Computed values

## silicon vacancy near the interface of SiO<sub>2</sub> with the two polar faces of 4H-SiC in model 3, interface 1: SiO<sub>2</sub> on the (0001) Si-polar face of 4H-SiC, site 3.2 Å into the 4H-SiC, 4 C neighbours
DFT-r2SCAN results
remark: one site in one model; the defect moves or rebonds away from this site; a broken-symmetry spin state; the same calculation in HSE06 missed its lab check
(+1/0) charge transition level above the VBM of 4H-SiC: 1.41 eV
(0/-1) charge transition level above the VBM of 4H-SiC: 0.92 eV